step NH2* → NH* + H* on Si-precovered CsCl-type RuSi(110) (Ru/Si termination, 14.4 Si nm⁻²), lateral cell area: 0.97 nm² by rev-vdW-DF2 (remark: not checked against measurements; the surface itself rearranges) → reaction energy at infinite separation of the adsorbed species -0.30 eV
reaction Ru(chd)(CO)3* + O* → Ru(cyclo[CH2CHCHCHCHCH])(CO)3* + OH* on Ru(10-11), chd: 1,3-cyclohexadiene by rev-vdW-DF2 (remark: this method puts whole depositions too far uphill; an adsorbate's ring lies on the surface, and has nearly left its metal) → reaction energy at infinite separation of the adsorbed species -0.24 eV
reaction Mo((CH3)3CN)2(NH3)* = Mo((CH3)3CN)2* + NH3* on the β-Mo2N(001) surface terminated by Mo/N by rev-vdW-DF2 (remark: this method puts whole depositions too far uphill; the program warned about an electronic state) → reaction energy at infinite separation of the adsorbed species -0.76 eV
amorphous SiO2 with 4.1 OH per nm², reaction O-H* + O-GaCl2* → (O)2GaCl* + HCl (later ligand exchange; following O-H* + GaCl3 → O-GaCl2* + HCl; the grafted Ga is bonded to one O and one OH of the surface), 1.45 nm² cell by rev-vdW-DF2//r²SCAN+rVV10 (remark: not checked against measurements; one patch of a glass that a learned potential made; other bonds change too) → E(separated products) − E(initial state) 1.73 eV, E_adsorbed products − E_reactants, before desorption 1.03 eV, volatile by-product desorption energy 0.70 eV
the reaction cyclo[C(CH)CCCHCH]* → CHC(C)CHCHC* on Al-terminated Ni2Al3(10-11) by rev-vdW-DF2 (remark: not checked against measurements) → reaction energy at infinite separation of the adsorbed species 0.49 eV
otherwise unpassivated AlAs(110) surface, reaction AsH3(g) + CH3* → AsH2* + CH4(g) (exchange with a surface group; the molecule's H atom bonds to the surface group's C atom, and the rest of the molecule stays on the surface) at a surface Al atom, As-H at a neighbouring site, 1.36 nm² periodic surface cell by HSE06-D3(BJ)//r²SCAN+rVV10 (remark: not checked against measurements) → reaction energy after desorption of the gaseous product, relative to the separated reactants -0.89 eV, energy of the adsorbed products relative to the separated reactants, before desorption -1.21 eV
5-fold site of α-AlF3(01-12), ligand transfer F* + GaCl3 → Cl* + GaFCl2, which hands Cl to a top Al atom (originally bonded to 5 F), A = 1.92 nm² per surface cell by ωB97M-V//r²SCAN+rVV10 (remark: not checked against measurements; the ligand ends on another atom) → energy of the separated products relative to the most strongly bound state found 2.67 eV
reaction Ti(N(CH3)2)Cl* → TiCl* + N(CH3)2* on Si/Ti-terminated C54-TiSi2(131) (axes a < b < c) by rev-vdW-DF2 (remark: this method puts whole depositions too far uphill) → reaction energy at infinite separation of the adsorbed species 1.06 eV